YAuIn [P-62m], crystal structure from r2SCAN; DFT (PBEsol); mean Fermi velocity 5.43 ×10⁵ m/s